Computed values

r2SCAN gives Al2In2SbTe3 in Imm2 (remark: doubtful: the cell and its end members may not have kept one structure) an alloy formation enthalpy from the I4/mmm parent compounds In4SbTe3 and Al4SbTe3 of 17.37 meV per atom.
WC gives Al3InSbTe3 in Immm (remark: doubtful: it includes the strain energy of another functional's geometry) an alloy formation enthalpy from the I4/mmm parent compounds In4SbTe3 and Al4SbTe3 of 16.44 meV per atom.
PET-MAD-S 1.6 (machine-learned potential) gives AlIn3SbTe3 in Immm (remark: doubtful: the cell and its end members may not have kept one structure) an alloy formation enthalpy from the I4/mmm parent compounds In4SbTe3 and Al4SbTe3 of 21.90 meV per atom.